formula; space group; theory; bulk modulus K [GPa]
Pd3S8; R-3; r²SCAN+rVV10; 81
anti-Ruddlesden-Popper Sr4P2O; I4/mmm; r2SCAN; 54
Hg3ZnS4; I-42m; r²SCAN+rVV10; 66
Zn3SeS2; Cmc2_1; r²SCAN+rVV10; 76
Sr3B6O11F2; P2_1; r2SCAN; 92
LaNi5Ge3; Cmcm; r2SCAN; 146
Ti2S3; C2/m; r²SCAN+rVV10; 88
chalcopyrite InGaAs2; -; r²SCAN+rVV10; 67
Sc6GeSe5; C2/m; r2SCAN; 84
Ta3In; Fm-3m; r2SCAN; 180
NiTaO4; I41md; r²SCAN+U; 190
Zr6ZnO; P-1; r2SCAN; 112